Calculated properties

crystal & space group & system & functional & remark & result \\
\hline
A-lanthanum sesquioxide & - & Si_{La}-F_{O} complex, charge +1, spin 1/2, on the O site with 6 La at a mean 2.73 Å, about C1 symmetry, nucleus: La with 7 O at 2.40 to 2.86 Å, 3.8 Å from the atom with the most spin & PBEsol on HSE06 geometries & hardly checked against measurements for such a metal; this charge is never the stable one; the cell is far too small for this state; the orbital term is left out, and may be large; the isotropic part lacks core polarization & isotropic part of the ¹³⁹La hyperfine tensor 35.8 MHz; ¹³⁹La dipolar hyperfine term A_dip (A∥ = A_iso + 2A_dip) 10.3 MHz \\
O GB diffusion, Σ5 (001) twist boundary in fcc Ir & - & - & r2SCAN & this method missed its lab check & substitutional oxygen energy relative to the most stable oxygen state there 0.00 eV; interstitial oxygen energy relative to the most stable oxygen state there 0.02 eV \\
diamond(111), with one H on each top C atom, after replacing 4.6 H per nm² by Cl & - & 0.88 nm² slab cell & r2SCAN+rVV10 & this method missed its lab check on level shifts & change in the vacuum level from the unmodified surface, with potentials aligned deep in the slab 1.54 eV \\
H-passivated 2×1 Si(100) surface with each dimer atom capped by a single H & - & one impact of a neutral 50 eV Ar atom, polar angle 75° from the surface normal, flight line 1.61 Å from H 1.4 Å over the top and 0.75 Å from H 1.4 Å over the top, slab temperature 0 K, depth = distance below the highest host atom, negative if above & r2SCAN molecular dynamics & one trajectory, not a mean & slab kinetic energy at 0.8 fs 0.00 eV; slab kinetic energy at 5 fs 0.00 eV; slab kinetic energy at 9.2 fs 0.00 eV; slab kinetic energy at 13.4 fs 0.00 eV; slab kinetic energy at 17.6 fs 0.00 eV; slab kinetic energy at 21.7 fs 0.00 eV \\
H_i in a-In-Sc-O (In:Sc = 5:1) & - & - & r2SCAN & a learned potential made the glass; not checked against measurements; only 4 of 12 sites gave a value; in r2SCAN it would probably ionise first at most sites & site-to-site spread (SD) of the lowest single-jump barrier, metal-site H to OH, q = -1 0.27 eV \\
(101) surface of α-cristobalite SiO2 with a single-silanol density of 4.9 nm⁻² & - & surface O atom (bonded to Si, and to Si of the adsorbate; 0.1 Å above the adsorbate-free surface's top heavy atom) beside the adsorbed product of the step O-SiHCl2* + O3 → O-SiCl2(OOOH)* (earlier: SiHCl3 binds at O-H and loses Cl as HCl), areal coverage of 0.61 per square nanometer & r2SCAN+rVV10 & the product may have lower forms & length of the O–Si bond 1.63 angstrom; O(surface)-Si(adsorbate) bond distance 1.61 angstrom \\
isolated slab with 6 metal-atom layers built from bulk ferroelectric Pca21 HfO2 in the (100) orientation & - & polarization axis c, 1×2 in-plane supercell, no surface passivation, 2 Hf replaced by Y plus 1 O vacancy per 51 Å², substitution one cation layer below the outermost & r2SCAN+rVV10 & not checked against measurements & mean change on doping in the bond vectors of cation layer 1, counted from the face near the dopants 0.41 angstrom; mean change on doping in the bond vectors of cation layer 2, counted from the face near the dopants 0.33 angstrom; mean change on doping in the bond vectors of cation layer 3, counted from the face near the dopants 0.11 angstrom; mean change on doping in the bond vectors of cation layer 4, counted from the face near the dopants 0.03 angstrom; mean change on doping in the bond vectors of cation layer 5, counted from the face near the dopants 0.01 angstrom; mean change on doping in the bond vectors of cation layer 6, counted from the face near the dopants 0.00 angstrom \\
Pca2_1 ZrO2(001) ferroelectric capacitor with Si-terminated WSi2(001) electrodes under short-circuit boundary conditions & - & 8 cation planes thick, tetragonal WSi2 strained to fit the film, abrupt single-domain model, polarization counted from cubic fluorite, polarized from bottom to top, with one O moved from the film's outermost layer into the electrode at the bottom interface, one per 53 Å², neutral cell & RPBE on r2SCAN+rVV10 geometries & the same calculation in r2SCAN+rVV10 missed its lab check & energy change on moving that oxygen atom into the electrode 3.53 eV \\
amorphous Ga-Zn mixed oxide with a molar Ga-to-Zn ratio of 5:1 & - & Ga atom (neighbours O at 1.80, 1.86 and 1.94 Å; H at 1.55 Å; nearest metal Ga at 2.84 Å; 1.55 Å from the defect) at interstitial H (charge -1; as H on metal; nearest metals Ga at 1.5 Å, Zn at 2.1 Å, Ga at 2.5 Å, Ga at 2.8 Å and Ga at 2.9 Å) & r2SCAN ΔSCF & not checked against measurements; a learned potential made the glass; usually not the lowest form at this charge; without the cell's charged background, about 0.2 eV higher per unit of positive charge & XPS chemical shift ΔEb of the Ga 2p level relative to its mean in the defect-free film -0.35 eV \\
(111)-oriented CoSi2 with a bare surface ending in the atomic planes Si, Co, Si & - & C atom (bonded to 3 H and N; one of 6 alike) of intact adsorbed HfCp(NMe2)3, areal coverage of 0.91 per square nanometer & r2SCAN+rVV10 & partly dissociated, with a bond stretched by over 18% & minimum bond distance r_min(C–H) 1.09 angstrom; longest C-H bond distance 1.10 angstrom \\
tetragonal ordered Mg0.5Zn0.5Se & P-4m2, #115 & Pd_{i}, ordered compound, μi set to the pure elements & r2SCAN+rVV10 with HSE06 band edges & a lower state may be missing; not checked against measurements & defect formation energy E^f for a mid-gap Fermi level 1.23 eV; stable charge state q at midgap EF 0.00 e \\
HfO2 in the tetragonal P42/nmc structure with Ca replacing 6.25% of the cations, charge-balanced by vacancies on 3.12% of the O sites & - & 0% biaxial strain relative to the polar phase's (001) plane, lowest-energy orientation for this phase, one Hf30Ca2O62 SQS cell & r2SCAN & the same calculation in r2SCAN+rVV10 missed its lab check; the tetragonal cell is distorted, and is tetragonal only on average & energy relative to the polar orthorhombic Pca2_1 film 4.7 meV per formula unit \\
4H-carborundum & - & F_{i}-Si_{C} complex, at a hexagonal (h) C lattice site, total spin moment 1 μB in the 0 charge state and 0 μB in the -1 charge state & r2SCAN & one charge is never the lowest (negative U); from an extrapolated curve; such barriers missed their lab check, and real ones can be far lower & classical barrier to hole trapping by the defect in charge state -1, from configuration-coordinate curves 0.15 eV \\
H interstitial at SiO2/polar Al0.25Ga0.75N interfaces & - & 0.0 Å into the amorphous SiO2 from interface 2, the N face, (000-1), of Al0.25Ga0.75N against SiO2, bonded to 1 O at charge +1, bonded to 1 N at charge -1 & HSE06 & one site in one model; a metastable level; the H stays a proton, with its electrons on the stack's own atoms; its depth differs with its charge; this method missed its lab check & Et − Ev (+1/0), Al0.25Ga0.75N 3.20 eV; trap depth below the Al0.25Ga0.75N conduction band edge, +1/0 transition 0.52 eV; trap energy ET − EV for the +1/0 transition, with respect to the a-SiO2 valence band 4.07 eV; E_CBM(a-SiO2) − ε(+1/0) 3.41 eV \\
gaseous AlCl(OEt) & - & name: chloro(ethoxo)aluminium & binary-encounter-Bethe (BEB) theory on G0W0 levels//ωB97X-D3(BJ) & not checked against measurements & electron-impact total ionization cross section (TICS) at 70 eV 14.0 Å²; electron-impact total ionization cross section (TICS) at 100 eV 13.5 Å²; electron-impact total ionization cross section (TICS) at 200 eV 10.5 Å²; electron-impact total ionization cross section (TICS) at 500 eV 6.12 Å²; electron-impact total ionization cross section (TICS) at 1000 eV 3.69 Å² \\
CdS & P63mc & wurtzite structure, in shear on (0001) along [1-100], other stresses relaxed & PBEsol & - & shear stress (true) at 1.4% applied shear strain 0.21 GPa; shear stress (true) at 3.5% applied shear strain 0.53 GPa; shear stress (true) at 7% applied shear strain 1.03 GPa; shear stress (true) at 10.5% applied shear strain 1.51 GPa; shear stress (true) at 14% applied shear strain 1.92 GPa; shear stress (true) at 17.5% applied shear strain 2.27 GPa \\
sublimation Zn2(C7H21N2SSi2)2(Me)2(s) → Zn2(C7H21N2SSi2)2(Me)2(g) (C7H21N2SSi2 has SMILES C[S+]([N-][Si](C)(C)C)[N-][Si](C)(C)C) & - & molecular solid, space group: P21/c, formula units per primitive cell: 4 & r2SCAN+rVV10//rev-vdW-DF2 & the same calculation in rev-vdW-DF2 missed its lab check on differences between like compounds & sublimation energy at 0 K without ZPE 135.9 kJ mol⁻¹; subl. enthalpy (298 K, ΔE_static − 2RT approximation) 130.9 kJ mol⁻¹ \\
isolated slab with 6 metal-atom layers built from bulk antipolar Pbca ZrO2 in the (001) orientation & - & 10.1 × 5.3 × 5.1 Å cell setting, -3% equibiaxial strain, adsorbate-free & r2SCAN on r2SCAN+rVV10 geometries & not checked against measurements; it may have no barrier to the lower form; only metastable & surface energy γ (mean of both faces, relative to the equally strained crystal) 1.8 J/m^2; total energy minus that of the strain-free bulk P21/c structure 602.5 meV per cation; vacuum-level difference ΔE_vac between the two sides (absolute value) 0.00 eV \\
an O vacancy in amorphous In-Sn oxide (In:Sn = 9:1) & - & Fermi level at the conduction band minimum, against ½O2 & HSE06 & a learned potential made the glass; not checked against measurements; some of its traps are shallow in r2SCAN, and may ionise in a larger cell; at some sites another trap is over 1 eV lower & σ of the defect formation energy E^f over all sampled sites for q = 0 0.54 eV \\
low-density a-InGaZnO4 model with ρ = 5.24 g·cm⁻³ & - & Ga atom (bonded to 4 O; 2.87 Å from the defect) at interstitial H (charge +1; as a hydroxyl; nearest metals Ga at 2.4 Å, In at 2.6 Å, Zn at 2.7 Å, Ga at 2.9 Å and Zn at 3.4 Å) & LAK on r2SCAN geometries & such values missed their lab check; a learned potential made the glass & nuclear quadrupole coupling constant C_Q of ⁷¹Ga -18.7 MHz \\
zincite (zinc monoxide) & - & Li_{Zn}-Ag_{Zn} complex, lowest-energy configuration for each charge state & r2SCAN & not checked against measurements & P_min (q = -1, EF at VBM), lowest principal value of the elastic dipole tensor Pij (P > 0 for expansion) -0.8 eV; second-largest principal value of the elastic dipole tensor Pij at q = -1 with the Fermi level at the valence band edge (positive sign for expansion) 1.1 eV; highest elastic dipole principal value for the defect with charge -1, Fermi level at the top of the valence band (expansion positive) 4.2 eV \\
Ni(001)/P4mm-PbZr0.5Ti0.5O3(001)/Ni(001) junction in short circuit & - & 17 cation planes thick, ending in (Zr,Ti)O2, ordered alloy, fcc Ni strained to fit the film, abrupt single-domain model, at the interface that the polarization points away from & r2SCAN+rVV10 & not checked against measurements & areal number density of film O to electrode Ni contacts 12.6 per nm²; d_min(O_film–Ni_electrode) 1.91 angstrom; ⟨d⟩ of O(film)–Ni(electrode) contacts 1.91 angstrom; areal number density of film Zr to electrode Ni contacts 15.7 per nm²; d_min(Zr_film–Ni_electrode) 2.60 angstrom; ⟨d⟩ of Zr(film)–Ni(electrode) contacts 3.05 angstrom \\
Al(C2H5)2I(ads) → Al(C2H5)2(ads) + I(ads) on Al/Cu-terminated θ-CuAl2(101) & - & - & RPBE//rev-vdW-DF2 & no saddle was found on the path; the top lies below the separated reactants or products & apparent barrier along the proposed path, referenced to the gas-phase reactant -0.56 eV \\
amorphous Ga-Zn oxide (Ga:Zn = 2:1) & - & O atom (bonded to 2 Ga and 1 Zn at 1.80 to 1.99 Å), defect-free, quenched sample 6 & LAK on r2SCAN geometries & such values missed their lab check; a learned potential made the glass & ¹⁷O NMR quadrupolar coupling parameter C_Q 4.42 MHz \\
fluorinated m-HfO2(001) with 7.6 bridging F/nm² & - & F atom (in ClF2; bonded to Cl; F-Cl 1.65 Å) of reacted ClF3 (split into ClF2 (on O) and F (on Hf)), areal coverage of 0.95 per square nanometer & PBEsol ΔSCF on r2SCAN+rVV10 geometries & its lab check passed, but had no case like this; one of several forms of this termination; the surface is metastable, as it has a lower form; other products may be lower; less sure, as electrons probably drifted into a level that the hole pulls down & BE(F 1s) relative to E_vac of the surface prior to adsorption (single-line experimental calibration) 692.37 eV \\
gaseous Fe(CO)(NO) & - & name: carbonyl(nitrosyl)iron & binary-encounter-Bethe (BEB) theory on Hartree-Fock orbitals with an ωB97M-V threshold & not checked against measurements; its ionization threshold is unsure; spin-contaminated & k_ion (Maxwellian electrons, kBT = 2 eV) 3.5e-16 m³/s; k_ion (Maxwellian electrons, kBT = 3 eV) 2e-15 m³/s; k_ion (Maxwellian electrons, kBT = 5 eV) 1.1e-14 m³/s \\
InAl3P4 & P-43m & Cd on Al's site, an ordered alloy & HSE06 & a charge may not be stable; not checked against measurements & zero-phonon line for electron capture in charge state 0 2.09 eV; E_rel (e⁻ capture at q = 0) 0.17 eV; mean phonon energy Eph for capture of an electron by the 0 charge state 34 meV; Huang–Rhys factor (lower bound) for electron capture in the 0 charge state 4.9; classical NMP barrier (e⁻ capture, initial charge state 0) 5.51 eV; emission peak energy for radiative electron capture in charge state 0 1.92 eV \\
tetragonal ZrSiO4 (zirconium(IV) silicate) & I41/amd, #141 & H_{i}-Al_{Si} complex, charge 0, C1 symmetry, local vibrational mode: the highest of 4, mainly a stretch of O-H & PBEsol at r2SCAN's lattice & rough, as the stretch pulls hard on its neighbours & wave number within the harmonic approximation 3110 cm⁻¹ \\
interstitial O in amorphous Ga2O3 & - & - & HSE06 (relaxed in HSE06) & a learned potential made the glass; not checked against measurements, and a related check on crystals missed & site-to-site variation (standard deviation) of the 0/-2 defect level 0.17 eV; site-to-site variation (standard deviation) of the -1/-2 defect level 0.25 eV; SD over sites of the (0/-2) CTL above the VBM 0.20 eV; SD over sites of the (-1/-2) CTL above the VBM 0.28 eV \\
TiO2 in non-crystalline form & - & reaction Ti-O + CH3OH → Ti-OCH3 + H-O of one molecule with one Ti-O bond, single 2.08 Å bond picked for low TS energy, attacked Ti 5-fold coordinated by O, leaving O 2-fold coordinated by Ti, bond angle at that O 143° & r2SCAN on r2SCAN+rVV10 geometries & the same calculation in r2SCAN+rVV10 missed its lab check on reaction energies; a learned potential made the glass; other bonds change too; the search is unsure in glasses with a metal; the attacked bond doesn't fully break & overall reaction energy from the free gas molecule and guest-free glass to the product (negative if downhill) 0.34 eV \\
Si4O5N2 in non-crystalline form & - & reaction Si-O + HCl → Si-Cl + H-O of one molecule with one Si-O bond, site selected for a low-energy activated complex, Si–O distance 1.63 Å, first shell of 3 O and 1 N for the attacked Si and 2 Si for the leaving O, Si–O–Si = 131° & r2SCAN+rVV10 & a learned potential made the glass & zero-point contribution to the precursor-state energy (referenced to the gas-phase molecule and pristine glass) 0.05 eV \\
the reaction SiH3N(CH3)2* → N(CH3)2* + SiH3* on Si-terminated NbSi2(10-12) precovered with 5.2 I per nm² & - & 1.53 nm² cell & rev-vdW-DF2 & this method missed its lab check on clean surfaces' barriers; the layer rearranges into a higher form than its reference, and a lower one may exist; further bonds break past the saddle & transition-state energy relative to the gas-phase reactant 0.67 eV \\